Calculated properties

tetragonal AsPd₅Pt (P4/mmm, tetragonal), Si(As), 1 in 4
functional: PBEsol
ΔE_sub: -1.04 eV

tetragonal Ba₂Ge₄IrPt₃ (P4̄m2, tetragonal), Sr(Ba), 1 in 8
functional: HSE06
ΔE_sub: -0.35 eV

monoclinic BeCd₄Te₅ (Cm, monoclinic), Sb(Te) (next to 1 Be), 1 in 15
functional: BEEF-vdW
remark: doubtful: it includes the strain energy of another functional's geometry
ΔE_sub: 1.55 eV

pilsenite (Bi₄Te₃), Ge(Bi) (6-fold site), 1 in 16
functional: r2SCAN+rVV10
ΔE_sub: 0.45 eV

Ta3Ru (P4/mmm), Au substituting for Ru, 1 in 8
functional: HSE06
remark: doubtful: it includes the strain energy of another functional's geometry
ΔE_sub: 2.32 eV

monoclinic Cd₃Mg₂S₈Zn₃ (Pm, monoclinic), Be(Mg) (site 2 of 2), 1 in 4
functional: r2SCAN
ΔE_sub: 1.31 eV

triclinic KSb₂Se₄ (P1̄, triclinic), Br(Se) (site 1 of 4), 1 in 16
functional: vdW-DF-cx
remark: doubtful: it includes the strain energy of another functional's geometry
ΔE_sub: -0.28 eV

hexagonal Ir₂Sn₃Ti₃ (P6̄2m, hexagonal), Zr(Ti), 1 in 9
functional: PBEsol
ΔE_sub: -0.11 eV

orthorhombic CsH₂O₂P (Pnma, orthorhombic), Si(P), 1 in 8
functional: HSE06
ΔE_sub: 2.59 eV

SrH12O6Cl2 (P321), Te substituting for Cl, 1 in 4
functional: PET-OMat-S (machine-learned potential)
ΔE_sub: 3.46 eV

rhombohedral Cd₅MgTe₇Zn (R3m, rhombohedral), S(Te) (site 5 of 7), 1 in 21
functional: vdW-DF-C09
remark: doubtful: it includes the strain energy of another functional's geometry
ΔE_sub: -0.92 eV

trigonal CN₂Nb₂Zr (P3̄m1, trigonal), Ta(Zr), 1 in 4
functional: PBEsol
ΔE_sub: 1.77 eV

ilmenite-type O₃TiZn, As(Ti), 1 in 8
functional: r2SCAN
ΔE_sub: 7.51 eV

orthorhombic Ge₃SiSr₄ (Pmm2, orthorhombic), Al(Ge) (site 1 of 3), 1 in 12
functional: PBEsol
ΔE_sub: 0.80 eV

rhombohedral Cl₆GeLi₂Pb (R3, rhombohedral), Ga(Ge), 1 in 4
functional: HSE06
remark: doubtful: it includes the strain energy of another functional's geometry
ΔE_sub: 0.21 eV

triclinic I₆Mg₂V (P1̄, triclinic), S(I) (next to 3 Mg), 1 in 24
functional: r2SCAN+D3(BJ)
ΔE_sub: 1.09 eV

orthorhombic CCr₃Ge (Cmcm, orthorhombic), In(Ge), 1 in 6
functional: PBEsol
ΔE_sub: 1.57 eV

orthorhombic CuS₃SrY (Cmcm, orthorhombic), Sc(Y), 1 in 6
functional: SevenNet-0 (machine-learned potential)
ΔE_sub: 0.45 eV

Cu3Au-type Ir₃V, Mn(Ir), 1 in 24
functional: PBEsol
ΔE_sub: 0.37 eV

RuRh2Co2Al5 (Cm), Ge substituting for Al (next to 6 Al, 3 Co, 4 Rh and 1 Ru), 1 in 15
functional: PBEsol
remark: doubtful: it relaxed to a cell whose proportions differ from the given one's by over 8%
ΔE_sub: 0.97 eV

tetragonal Ni₂Si₂Zr (I4/mmm, tetragonal), In(Si), 1 in 10
functional: optPBE-vdW
ΔE_sub: 2.30 eV

monoclinic AlInN₃Sc (P2/m, monoclinic), Sn(Al), 1 in 4
functional: PET-OMat-S+D3(BJ) (machine-learned potential)
ΔE_sub: 3.10 eV

tetragonal O₂Sc₄Sn₃Y₂ (I4/mmm, tetragonal), Ge(Sn) (8-fold site), 1 in 9
functional: r2SCAN+SOC
remark: doubtful: it includes the strain energy of another functional's geometry
ΔE_sub: -0.57 eV

tetragonal Ba₃CaMg₄ (P4/mmm, tetragonal), In(Mg) (9-fold site), 1 in 16
functional: PET-OMat-S (machine-learned potential)
ΔE_sub: -0.89 eV

rhombohedral Al₃Ga₂ (R3̄m, rhombohedral), Pb(Al) (next to 6 Al and 6 Ga), 1 in 21
functional: r2SCAN+SOC
remark: doubtful: it includes the strain energy of another functional's geometry
ΔE_sub: 1.26 eV

YbPtBi (F-43m), Pd substituting for Pt, 1 in 16
functional: SOGGA11
remark: doubtful: it includes the strain energy of another functional's geometry
ΔE_sub: 0.14 eV

Ti4Nb4Si5Ge3 (Pm), Pb substituting for Si (site 3 of 5), 1 in 10
functional: MS-B86bl
remark: doubtful: it includes the strain energy of another functional's geometry
ΔE_sub: 2.09 eV

tetragonal BaO2 (I4/mmm), Hf substituting for Ba, 1 in 16
functional: r2SCAN
remark: doubtful: the cells may differ in a second way, such as a distortion that only some of them made, so their differences needn't come from the stated change
ΔE_sub: -1.33 eV

rhombohedral AgIn₃S₈Sn₂ (R3m, rhombohedral), Bi(Sn) (6-fold site), 1 in 4
functional: r2SCAN
ΔE_sub: -0.22 eV

MnFe4B2P (Fmmm), Cl substituting for P, 1 in 4
functional: PET-OMat-S (machine-learned potential)
ΔE_sub: 3.91 eV

tetragonal Ag₂BeGeSe₄ (I4̄, tetragonal), S(Se), 1 in 16
functional: HSE06
remark: doubtful: it includes the strain energy of another functional's geometry
ΔE_sub: -0.14 eV

trigonal Ba₃Hf₂O₉Zr (P3̄m1, trigonal), Bi(Hf), 1 in 6
functional: r2SCAN
ΔE_sub: 9.16 eV